DFT results

Within r2SCAN+rVV10, Mg5ZnP2N2 in I422 is found to have a magnetization M of 0.00 μB/atom.